First-principles data

gas-phase oxidative addition CuCp + CH3CH2I → Cu(C2H5)CpI by ωB97X-D3(BJ) (remark: a species has a lower, rearranged form) => carbon–iodine distance across the broken bond in the product 3.27 Å, Mayer's bond order for the ruptured carbon-iodine bond in the reaction product 0.05, Cu-C distance in the product (new bond) 1.96 Å, Mayer's bond order for the new copper-carbon bond in the reaction product 0.81, Cu-I distance in the product (new bond) 2.43 Å, Mayer's bond order for the new copper-iodine bond in the reaction product 0.96